Computed values

1. Ba₄BiSn (space group I4₁/amd): r²SCAN density of states at the Fermi energy including spin-orbit interaction 0.34 per eV per atom
2. Co₅Nb (space group F4̄3m): r²SCAN ε′(633 nm) -2.3, imaginary part of the dielectric constant at a wavelength of 633 nm 23